Calculated properties

compound & case & theory & remark & ⟨d⟩ of the stretching bonds [angstrom] \\
\hline
amorphous SiO2 with 4.1 OH per nm² & band of the Hf-N stretch of N bonded to two C and Hf (mixed with the N-C stretch of CH3 bonded to N; one mode per cell) at the reacting site before the step (O)2Hf(NEtMe)2* + H2O → (O)2Hf(NEtMe)(OH)* + HNEtMe (earlier: Hf(NEtMe)4 binds at O-H and loses NEtMe as HNEtMe, then the grafted group loses NEtMe as HNEtMe to another O-H), 1.5 nm² cell & rev-vdW-DF2 & one small patch, and a learned potential made the glass & 2.035 \\